Computed values

Crystal  Case  Theory  Remark  Result
Pd segregant at the N-terminated Ru(0001)/TiN(111) coincidence interface  most open Ru site substituted (one solute per 1.01 nm²), 16:13 commensurate cells, misorientation 13.9°, TiN strains 0.3% and 0.3%  r²SCAN  not checked against measurements; an idealized interface, with no sites tried inside the TiN  segregation energy relative to a substitutional site in bulk Ru (negative = favorable segregation) -0.16 eV
Pd impurity at the Σ7 (21-30)[0001] symmetric tilt grain boundary in hexagonal close-packed Ru  solute swapped for a Ru atom 0.6 Å from the plane of the boundary, one per 0.61 nm² of boundary area  r²SCAN  this method missed its lab check  segregation energy relative to a substitutional site in bulk Ru (negative = favorable segregation) -0.25 eV
Sn at the coincidence interface of Ru(0001) with N-terminated WC-type TaN(0001)  one solute atom per 1.01 nm², matched at 16:13 surface cells, rotated by 13.9°, TaN strained by 2.2% and 2.2%  PBEsol  not checked against measurements; an idealized interface, with no sites tried inside the TaN  solute segregation energy to the lowest-energy site from a substitutional site in bulk Ru (negative if bound) -0.46 eV
P at the Ru/Ti coincidence interface (Ru(0001) ∥ Ti(0001))  Γ = 1/1.01 atoms/nm², 16:13 interface supercell, twisted by 13.9°, Ti lattice strained 2.2% and 2.2%  RPBE  not checked against measurements; an idealized interface, with no sites tried inside the Ti; a lower structure may exist  solute segregation energy to the lowest-energy site from a substitutional site in bulk Ru (negative if bound) -1.54 eV